orthorhombic Cu2SrO3 (space group #65); DFT-LDA; density of states within about 0.2 eV of the Fermi level: 0.297 states/eV per atom
cubic In (indium) (space group #225), (001)-oriented surface, d_slab = 21.1 Å; DFT-LDA (remark: doubtful); density of states within about 0.2 eV of the Fermi level: 0.455 states/eV per atom
trigonal Sn2AuPd (space group #164), (11-20)-oriented surface, d_slab = 8.3 Å; DFT (PBEsol) (remark: doubtful); density of states within about 0.2 eV of the Fermi level: 0.529 states/eV per atom
trigonal TiS2 (titanium disulfide) (space group #164), 2D form, 1 layer thick; RPBE (remark: doubtful); density of states within about 0.2 eV of the Fermi level: 0.146 states/eV per atom
VSn2S3Se3 (space group Cm); r²SCAN+rVV10; density of states within about 0.2 eV of the Fermi level: 0.272 states/eV per atom; spin polarisation near the Fermi level: 70.02 %; largest spin moment on one atom: 1.294 μB
hexagonal Mo2WN3 (space group #187), (11-20)-oriented surface, d_slab = 8.5 Å; DFT (PBE); density of states within about 0.2 eV of the Fermi level: 0.574 states/eV per atom
Ni2GeSi (space group P21/m), (010) surface, 3.4 Å film; RPBE; density of states within about 0.2 eV of the Fermi level: 0.646 states/eV per atom
Co (cobalt), thin (0001)-oriented layer, around 10 Å in thickness; DFT (PBEsol); density of states within about 0.2 eV of the Fermi level: 0.989 states/eV per atom; spin polarisation near the Fermi level: -67.71 %; largest spin moment on one atom: 1.761 μB